First-principles data

formula	case	method	remark	O 1s XPS binding energy shift (initial-state approximation) referenced to the mean of all O sites in the defect-free film [eV]	ΔEB(O 1s, initial state) with respect to the same site in the defect-free cell [eV]
amorphous In-Ga-O with In:Ga = 1:2	O atom (bonded to 3 Ga; 2.91 Å from the defect) at an O vacancy (charge +2; the missing O was bonded to 3 Ga; nearest metals Ga at 1.9 Å, Ga at 2.2 Å, Ga at 2.6 Å, In at 2.8 Å and Ga at 3.1 Å)	r²SCAN	not checked against measurements; a learned potential made the glass; includes a lasting rearrangement of the glass; without the cell's charged background, about 0.2 eV higher per unit of positive charge; with the core hole its sign may differ	-0.17	0.07
amorphous In-Ga-O with In:Ga = 2:1	O atom (bonded to 3 In and 1 Ga; 2.64 Å from the defect) at an O vacancy holding two H (charge +2; as one H on metal and a hydroxyl; the missing O was bonded to 1 In and 2 Ga; nearest metals Ga at 2.0 Å, Ga at 2.1 Å, In at 2.4 Å, In at 3.0 Å and Ga at 3.7 Å)	r²SCAN	not checked against measurements; a learned potential made the glass; without the cell's charged background, about 0.2 eV higher per unit of positive charge; with the core hole its sign may differ	0.57	0.18